Calculated properties

Cd3MgO4 (space group Pmmm); PBEsol; atomic volume 12.2 Å3/atom